First-principles data

formula	symmetry	system	functional	density of states within about 0.4 eV of the Fermi level [states/eV per atom]
W3N8	Cmmm	on the lattice of W3O8	GGA-PBE	0.720
Mg<sub>14</sub>SnSb	Amm2, orthorhombic	-	AM05	0.406